Computed values

[r²SCAN] Cr3PtCuTe4 in P3m1, no. 156: enthalpy of formation = -0.2 eV atom⁻¹
[r²SCAN] Al2O3(110) slab in Cmc21, no. 36: valence band maximum below the vacuum level = 8.6 eV
[r²SCAN] TcTaSb in F-43m, no. 216: magnetization M = 0.0 Bohr magnetons per atom
[r2SCAN+rVV10] Sr3As4O12I2 in P-3: D_calc = 4.63 g/cc, ΔE vs. competing phases = 20 meV atom⁻¹, cohesive energy per atom = 4.61 eV atom⁻¹
[r²SCAN] Ir2O3F in C2/m, no. 12 (remark: the magnetic order is undecided): magnetization M = 0.0 Bohr magnetons per atom
[r²SCAN] Al5Au2Mg3 in I4/mmm, no. 139: enthalpy of formation = -0.2 eV atom⁻¹
[r²SCAN] Ti6MnGe in R3m: largest atom-resolved magnetic moment = 1.84 μ_B, spontaneous magnetization = 0.00 T, magnitude of the spin polarization at the Fermi level = 0.00 %, ferromagnetic stabilization energy relative to the lowest competing magnetic order = -29 meV per magnetic atom
[r2SCAN+U] MoCoF5 in I-4, no. 82: largest atom-resolved magnetic moment = 2.55 μ_B, spontaneous magnetization = 0.00 T, ferromagnetic stabilization energy relative to the lowest competing magnetic order = -32 meV per magnetic atom